Simulation summary

* a 3-atom Pt cluster on β-Si3N4(10-10) with 4.5 NH2 and 4.5 NH per nm², lowest flat-lying form: r2SCAN+rVV10 (remark: may include a change of the surface itself) shortest intracluster Pt–Pt distance 2.46 Å, closest contact with a surface N atom 2.10 Å, overall charge state of the cluster from Bader charge analysis -0.56 e, net spin magnetization of the cluster by Hirshfeld partitioning 0.0 Bohr magnetons, metal–support adhesion energy of the whole cluster, with the free cluster held in its adsorbed shape (positive if bound) 4.52 eV